Compound, Space group, Case, Method, Remark, Result
α-TeO2, P41212, "N on O's site, in the growth that favours it most", r2SCAN with HSE06 band edges, -, formation energy E_f of the defect with charge +3 for a Fermi level at the top of the valence band 0.01 eV; formation energy E_f of the defect with charge +2 for a Fermi level at the top of the valence band 1.05 eV; formation energy E_f of the defect with charge 0 for a Fermi level at the top of the valence band 3.84 eV; formation energy E_f of the defect with charge -1 for a Fermi level at the top of the valence band 5.08 eV
Ga2Cu2Te3Se, C2, "(110) surface, top layer Cu, then Te, from the bulk band edges", HSE06, -, VBM depth below vacuum 5.3 eV
ZrNBr, R-3m, "S on N's site, in the growth that favours it most", r2SCAN+rVV10 with HSE06 band edges, -, energy of defect formation with the Fermi level at the gap centre 1.15 eV
ScBiSr2O6, P2_1/c, "missing Sr atom (V_Sr), in the growth limit that most favours this defect", r2SCAN with HSE06 band edges, -, formation energy E_f of the defect with charge +2 for a Fermi level at the top of the valence band 2.73 eV; formation energy E_f of the defect with charge +1 for a Fermi level at the top of the valence band 3.40 eV; formation energy E_f of the defect with charge -1 for a Fermi level at the top of the valence band 5.76 eV; formation energy E_f of the defect with charge -2 for a Fermi level at the top of the valence band 6.95 eV
Sc2Te2.25S0.75, Fddd, random-alloy phase, r2SCAN+rVV10, -, avg. NN spacing (Sc–Te) 2.90 angstrom; avg. NN spacing (Sc–S) 2.64 angstrom
rutile ZnF2, P42/mnm, "(100) surface, ending in F over Zn, from the bulk band edges", HSE06, -, VBM depth below vacuum 10.5 eV
Mg2SrSb2, P-3m1, "(10-12) surface, top layer half a layer of Sr, then Mg, from the bulk band edges", r2SCAN+rVV10, -, CBM depth below vacuum 2.2 eV
MoLa6O12, R-3, "(21-34) surface, top layer 2 O, then La6MoO8, from the bulk band edges", HSE06, -, CBM depth below vacuum 2.0 eV
TiGeTe6, C2/m, "I at the Te position (I_Te), Wyckoff 4i, x = 0.35, y = 0, z = 0.98, growth conditions giving the defect its lowest formation energy", r2SCAN+rVV10 with HSE06 band edges, -, energy of defect formation with the Fermi level at the gap centre 1.00 eV
Te2Se, P6_3mc, Cl at the Se position (Cl_Se), r2SCAN+rVV10 with HSE06 band edges, -, E(+/0) - E_VBM 0.80 eV; E_CBM - E(+/0) 0.00 eV
sapphire (alumina), -, O-F pair (O_i–F_O), HSE06, the host may rearrange around F_O–O_i(+1); F_O–O_i(0) has rearranged away from the named sites, metastable E(+/0) - E_VBM 3.26 eV; metastable E_CBM - E(+/0) 4.84 eV
MgLi2Si, P-43m, small electron polaron, r²SCAN, no self-trapped carrier was found, polaron binding energy 0.00 eV